Computed values

Au2SeSO8 in P-4 by PBEsol -> E_mix (ref. AuSO4 and AuSeO4, both I-4) 4.539 meV/atom